Simulation summary

At the r2SCAN level, GaRhSc₂ in No. 123 shows a ρ of 6.17 g cm⁻³, a signed distance to the hull of all other phases (positive above) of 24 meV/atom, an energy of cohesion of 4.94 eV/atom and a N(EF) of 0.53 per eV per atom. At the r2SCAN level, Zr₄PTe₅ in No. 12 shows a ρ of 6.34 g cm⁻³, a signed distance to the hull of all other phases (positive above) of 19 meV/atom, an energy of cohesion of 4.92 eV/atom and a N(EF) of 0.32 per eV per atom. According to a hydrogen-like model (on r²SCAN's band mass), Au in an interstitial position (Auᵢ) in Ga₂MgGeN₄ in No. 121 (remark: a hydrogen-like estimate) has a donor ionization energy of 0.03 eV. Experimentally, Y2Mo3O12 (phase not stated) has an optical gap of 4.1 eV (undoped, sol-gel sample, absorbs water, optical absorption). According to HSE06, Y2Mo3O12 in C2/c has a calculated Eg^dir of 4.68 eV and a calculated band-gap energy (incl. SOC) of 4.63 eV. At the r2SCAN level, GaTiCo₂ in No. 225 shows a transport spin polarization (negative if minority spins dominate) of 0.00 %, a smallest unscreened plasma frequency for any polarisation direction of 3.80 eV, an intraband plasma frequency maximised over crystal directions of 3.80 eV, a resistivity–MFP product of 18.1 10⁻¹⁶ Ω m², a best-axis resistivity scaling figure of merit ρ0 × λ of 18.1 10⁻¹⁶ Ω m² and a resistivity scaling figure of merit ρ0 × λ (worst axis) of 18.1 10⁻¹⁶ Ω m². According to HSE06, TaGa₄Mg₃Ag₈F₂₈ in No. 1 has a calculated Eg^dir of 1.84 eV. According to the study of a defect (r²SCAN, against HSE06's band edges), interstitial H in MgCd3O4 in P-43m has a mid-gap defect formation energy in the most favourable chemical-potential limit of -0.47 eV. At the r2SCAN level, NiTi₄Si₄ in No. 62 shows a bulk modulus of 152 GPa. According to r2SCAN, Ag16CuBe7Ge8S32 in I-4 has an E_f of -0.50 eV/atom. Measurements on Cu3SbS4 (famatinite, I-42m) find a density of 4.66 g/cm³. At the r2SCAN level, enargite-type Cu₃SbS₄ shows a ρ of 4.73 g cm⁻³, a signed distance to the hull of all other phases (positive above) of 21 meV/atom and an energy of cohesion of 3.56 eV/atom. According to r²SCAN+rVV10, Sc₂Sr₂O₅ in No. 12 has an E_f of -3.47 eV/atom. At the r²SCAN+rVV10, against HSE06's band edges level, a Cr dopant on a Si site (Cr_Si) in CdI2-type silicon(IV) sulfide in No. 164 shows a donor ionization energy of 1.97 eV, an acceptor ionization energy of 0.75 eV and an ionization energy of the deepest defect level, measured from the nearer band edge of 0.75 eV. At the r2SCAN level, the (10-14) surface of ErTaC2 in R-3m shows a work function φ of 3.84 eV. At the r²SCAN+rVV10 level, Ba₅P₄ in No. 62 shows a ρ of 4.64 g cm⁻³, a signed distance to the hull of all other phases (positive above) of -19 meV/atom and an energy of cohesion of 4.10 eV/atom. At the r2SCAN level, RuDy₂Si₂(201̄) surface in No. 12 shows a work function φ of 2.86 eV. At the r²SCAN+rVV10 level, BiCeSrBaO₆ in No. 2 shows an E_f of -2.75 eV/atom. At the r2SCAN level, Pd₂Zr₄N(100) surface in No. 227 shows a γ_surf of 2.04 J m-2. According to r2SCAN, pyrochlore yttrium dititanate in No. 227 (gap: HSE06, wavelength: 589, thickness: 500) has a calculated EP at the smallest direct gap of 1.78 eV. According to r2SCAN, sodium tetrachlorogallate(011) surface in No. 19 has a γ_surf of 0.10 J m-2. At the r2SCAN level, barium digermanate in No. 64 shows an atomic volume of 12.3 Å3/atom. According to r2SCAN, Cr5S8 in C2/m has a bulk modulus of 70 GPa. At the r2SCAN level, Ba₂GeSe in No. 12 shows an E_f of -1.37 eV/atom. At the r2SCAN level, InY₂ in No. 194 shows a signed distance to the hull of all other phases (positive above) of -3 meV/atom and a N(EF) of 0.60 per eV per atom. According to HSE06, SnCaSe₂ in No. 123 has a calculated bandgap of 0.00 eV. At the r²SCANh level, Y17Bi6AlO36 in P1 shows a calculated band-gap energy (incl. SOC) of 3.32 eV and a ρ of 6.12 g cm⁻³. At the r²SCAN, against HSE06's band edges level, interstitial O in 14H-SiC in P3m1 shows an acceptor ionization energy of 2.44 eV and an ionization energy of the deepest defect level, measured from the nearer band edge of 0.26 eV. At the r²SCAN+rVV10 level, NaTlBi in C2/m shows a calculated bandgap of 0.00 eV. According to r2SCAN, the (103) surface of Zr2TiN in Immm has a work function φ of 3.61 eV. According to r2SCAN, Ti₃PtN₂ in No. 194 has a bulk modulus of 246 GPa. At the r2SCAN level, L12 PdCu3 in Pm-3m shows a magnetic moment per atom of 0.00 Bohr magnetons per atom. At the r²SCAN+rVV10 level, Ga₁₁LaSr₂O₂₀ in No. 8 shows a ρ of 5.46 g cm⁻³, a signed distance to the hull of all other phases (positive above) of 15 meV/atom and an energy of cohesion of 5.31 eV/atom. At the r2SCAN level, MoTaTi(001) surface in No. 107 (slab: large) shows a DFT-r2SCAN H₂O adsorption energy of -0.78 eV, a DFT-r2SCAN NH₃ adsorption energy of -1.01 eV and a r2SCAN adsorption energy difference (H₂O minus NH₃) of 0.236 eV.